First-principles data

1. Ga5InN6 [P2/m, no. 10]: DFT-r2SCAN average Ga-site bond length (6 nearest neighbors) 2.138 Å
2. Ga2Sb2Se3Te3 [P2/m, no. 10]: r2SCAN+D3(BJ) average Ga-site bond length (6 nearest neighbors) 2.874 Å
3. Ga2Si2O7 [C2/m]: DFT-PBEsol average Ga-site bond length (6 nearest neighbors) 2.010 Å